{"compound": "cubic scandium sesquioxide", "system": "Sc-site Mg paired with O-site N, charge +2, C1 symmetry, local vibrational mode: the only one, mainly a stretch of O-N", "method": "PBEsol at r2SCAN's lattice", "remark": "its lab check passed, but had no case like this", "wave number within the harmonic approximation [cm-1]": 1386}
{"compound": "4H-carborundum", "system": "C-site P paired with the O interstitial, 4H polytype, charge -1, Cs symmetry, further mode above the host's phonon bands: the highest of 2, largest on a C with 4 Si as neighbours", "method": "r2SCAN", "remark": "the structure may be metastable in r2SCAN", "wave number within the harmonic approximation [cm-1]": 984}
{"compound": "H-terminated Si(100)-(2×1) (one H per dimer atom)", "system": "band of the antisymmetric C-H stretch of CH3 bonded to Al (4 modes per cell) at the reacting site after the step Si-H* + AlMe3 → Si-AlMe2* + CH4, 1.2 nm² supercell", "method": "rev-vdW-DF2", "remark": "the product may have lower forms", "intensity-weighted harmonic frequency ΣI_iω_i/ΣI_i [cm-1]": 2998}
{"compound": "aluminium nitride", "system": "Al-site B paired with N-site O, charge +1, Cs symmetry, local vibrational mode: the 2nd highest of 2", "method": "RPBE at r2SCAN's lattice", "remark": "may lie within the host's longitudinal optical band", "wave number within the harmonic approximation [cm-1]": 960}
{"compound": "monoclinic gallium sesquioxide", "system": "O-site N, charge +2, at a 3-fold site of O, C1 symmetry, local vibrational mode: the only one, mainly a stretch of O-N", "method": "RPBE at r2SCAN's lattice", "remark": "its lab check passed, but had no case like this", "wave number within the harmonic approximation [cm-1]": 1061}
{"compound": "beta-Si3N4", "space_group": "P63/m", "system": "Ti on Si's site next to interstitial H, charge -1, Cs symmetry, local vibrational mode: the 2nd highest of 8", "method": "HSE06 at r2SCAN's lattice", "wave number within the harmonic approximation [cm-1]": 1646}
{"compound": "hydroxylated m-HfO2(-111) with 2.3 terminal and 2.3 bridging OH groups per nm²", "system": "band of the skeletal bend at Mo bonded to five C and O (mixed with the skeletal bend at C bonded to Mo and O; skeletal bend at O bonded to C and Hf; the 2nd highest in wavenumber of 3 such; 2 modes per cell) at the reacting site after the step Mo(CO)6 → Mo(CO)5* + CO, 1.3 nm² supercell", "method": "rev-vdW-DF2", "remark": "such values missed their lab check in r2SCAN+rVV10; the product may have lower forms", "intensity-weighted harmonic frequency ΣI_iω_i/ΣI_i [cm-1]": 592}
{"compound": "NH2-terminated α-cristobalite SiO2(101) (4.9 NH2/nm²)", "system": "band of the C-H stretch of CH3 bonded to N (mixed with the antisymmetric C-H stretch of CH3 bonded to C; the higher in wavenumber of 2 such; 2 modes per cell) at the reacting site after the step N-H* + Hf(NEtMe)4 → N-Hf(NEtMe)3* + HNEtMe, 1.6 nm² supercell", "method": "rev-vdW-DF2", "remark": "such values missed their lab check in r2SCAN+rVV10; one of several forms of this termination; the product may have lower forms", "intensity-weighted harmonic frequency ΣI_iω_i/ΣI_i [cm-1]": 3009}